Crystal	Symmetry	System	Theory	Remark	Surface formation energy [J/m2]
rhombohedral Sc4Pd2AuGa	R-3m	(10-10) face, 4.0 Å film	PET-OMat-S (machine-learned potential)	-	1.2
monoclinic Mg2B	C2/m	(100) face, 10.8 Å film	DFT (LDA)	doubtful: it includes the strain energy of another functional's geometry	1.3
tetragonal ZrPdAg	I4mm	(110) face, 12.3 Å film	PET-OMAD-S (machine-learned potential)	-	1.5
trigonal Cd2SnS2Se	P3m1	(11-20) face, 4.0 Å film	PET-OMat-S (machine-learned potential)	-	0.1
Mg2SSe	Pmmn	(010) surface, 16.0 Å film	SevenNet-0 (machine-learned potential)	-	0.3
tetragonal Ti2RhSi2	P4/mbm	(100) face, 9.1 Å film	MACE-MPA-0 (machine-learned potential)	-	2.1
tetragonal Ta2Nb5	I4/mmm	(110) face, 6.9 Å film	hybrid DFT (HSE06)	doubtful: it includes the strain energy of another functional's geometry	2.4
YbAl2Ge2	P-3m1	(0001) surface, 6.7 Å film	DFT (r2SCAN)	-	0.9
monoclinic Ti3Nb2C4	C2/m	(001) face, 19.6 Å film	r2SCAN+SOC	doubtful: it includes the strain energy of another functional's geometry	2.5
orthorhombic V11Pt	Immm	(001) face, 6.2 Å film	HSEsol	doubtful: it includes the strain energy of another functional's geometry	3.5
cubic Ti2WAl	Fm-3m	(110) face, 6.7 Å film	DFT (r2SCAN)	-	2.4
monoclinic Ag4Al3	Cm	(010) face, 5.9 Å film	DFT (PBEsol)	-	1.1
monoclinic Cd2HgTe3	Cc	(010) face, 6.9 Å film	SevenNet-0 (machine-learned potential)	-	0.1
tetragonal YHf4Ru5	P4/mmm	(110) face, 6.9 Å film	DFT (LDA)	doubtful: it includes the strain energy of another functional's geometry	2.7
hexagonal TaCrAlC	P-6m2	(11-20) face, 6.0 Å film	DFT (PBEsol)	-	2.9
TaNbSi	Fmmm	(110) surface, 8.8 Å film	vdW-DF2	doubtful: it includes the strain energy of another functional's geometry	1.9
cubic Ra2Si	Fm-3m	(311) face, 9.7 Å film	DFT (r2SCAN)	-	0.4
tetragonal BaMgAsF	P4/nmm	(100) face, 10.9 Å film	hybrid DFT (HSE06)	-	0.8
tetragonal Au5Zn4Ge	P4/mmm	(110) face, 9.1 Å film	optPBE-vdW	doubtful: it includes the strain energy of another functional's geometry	0.6
tetragonal Zr2Ni2GaSb	I-42d	(110) face, 10.5 Å film	hybrid DFT (HSE06)	doubtful: it includes the strain energy of another functional's geometry	2.0
MgZnO2	Pmma	(100) surface, 6.4 Å film	HSE12	doubtful: it includes the strain energy of another functional's geometry	0.9
orthorhombic La3GeS2	Immm	(010) face, 8.9 Å film	DFT (PBEsol)	-	0.7
CuZnGaSe3	Cm	(010) surface, 7.9 Å film	hybrid DFT (HSE06)	-	0.3
tetragonal Ti4Fe5Ga	P4/mmm	(110) face, 8.2 Å film	r2SCAN+rVV10	doubtful: it includes the strain energy of another functional's geometry	2.3